formula & space group & method & bulk modulus B [GPa] \\
\hline
tetragonal Ce(CO3)2 & I-42d, no. 122 & r²SCAN & 98.2 \\
orthorhombic Sr2CuSbS5 & Cmc21, no. 36 & r²SCAN & 44.5 \\